Compound  Space group  System  Method  Result
HfIrCoAl  F-43m  -  PET-OMat-S (machine-learned potential)  longitudinal speed of sound in a polycrystal 4.652 km/s; transverse speed of sound in a polycrystal 2.258 km/s; elastic Debye temperature 306.5 K
W4GaGeC2  P-6m2  lattice fixed to that of V4GaGeC2  MS0  density of states within about 0.2 eV of the Fermi level 0.453 states/eV per atom
WRu2Cu  Fm-3m  -  PET-OMAD-S (machine-learned potential)  shear modulus (Hill average) 90.30 GPa; Young's modulus (Hill average) 244.3 GPa; elastic constant C11 333.4 GPa; elastic constant C12 247.7 GPa; elastic constant C44 148.0 GPa; Poisson's ratio (Hill average) 0.353
Ag2CdPbS2Se2  Fmm2  -  r²SCAN+SOC  volume 26.9 Å³/atom
SrCa2Ga4  Immm  +1.2% (001) biaxial strain  r²SCAN+D4  theoretical band gap 0.00 eV
Ga3AlAs2Sb2  R3m  -1% axial strain in the [1-100] direction  DFT-HSE06  theoretical smallest direct gap 0.209 eV
W3VSi2C6  P3m1  under 10 GPa pressure  DFT-HSE06  volume 11.2 Å³/atom
Zr2W2C3  Imm2  -  DFT-r2SCAN  density 10.77 g/cm³; mean distance to the nearest neighbour 2.165 Å; lattice constant a 4.388 Å; lattice constant b 4.573 Å; lattice constant c 9.008 Å; mean distance from the Zr site to its first shell of neighbours 2.262 Å